DFT results

Si nitride Si-N scission by H3PO4 (Si(NH2)2(OH)-NHSiH3 cluster, aqueous phase), no extra explicit H2O, [etchant] = 1 M, associative mechanism by r2SCAN-D4/SMD//B3LYP-D4 (remark: this method missed its lab check) → ΔG(isolated reactants → Si–N cleavage TS4) at 25 °C -38.1 kJ/mol, ΔG of the product complex vs. separated reactants (25 °C) -76.7 kJ/mol
the aqueous cleavage of the Si-N bond of SiF3-NHSiH3 (a cluster model of silicon nitride) by F⁻, 2 further explicit waters, etchant at 1 mol/L, associative path by ωB97M-V/SMD//B3LYP-D4 (remark: this method missed its lab check) → ΔG(isolated reactants → Si–N cleavage TS4) at 25 °C -51.2 kJ/mol, ΔG of the product complex vs. separated reactants (25 °C) -67.1 kJ/mol